CaFe2Cl6 (space group C2/m)
functional: HSE06
maximum absolute site-projected moment within Fe spheres: 3.63 Bohr magnetons

Cs3NaMn2Cl9 (cesium sodium manganese chloride) (space group P-3m1, trigonal)
functional: HSE06
maximum absolute site-projected moment within Mn spheres: 4.20 Bohr magnetons

Rb2UTaO6 (rubidium uranium tantalum oxide) (space group Fm-3m, cubic)
functional: HSE06
maximum absolute site-projected moment within U spheres: 0.90 Bohr magnetons

MgVAs2O7 (space group P2_1/c, monoclinic)
functional: HSE06
maximum absolute site-projected moment within V spheres: 0.71 Bohr magnetons

Ca2CrTa2O8 (calcium chromium tantalum oxide) (space group P-1, triclinic)
functional: HSE06
maximum absolute site-projected moment within Cr spheres: 3.07 Bohr magnetons

Na3Cr(CO3)(PO4) (space group P2_1/m, monoclinic)
functional: HSE06
maximum absolute site-projected moment within Cr spheres: 3.15 Bohr magnetons

BiCrO4 (bismuth chromium oxide) (space group P2_1/c, monoclinic)
functional: HSE06
maximum absolute site-projected moment within Cr spheres: 0.79 Bohr magnetons

Ca2FePdO6 (calcium iron palladium oxide) (space group C2/m, monoclinic)
functional: HSE06
maximum absolute site-projected moment within Fe spheres: 3.53 Bohr magnetons